Computed values

r²SCAN predicts that Pd3PtTe4 in C2/m has a bulk modulus of 109 GPa.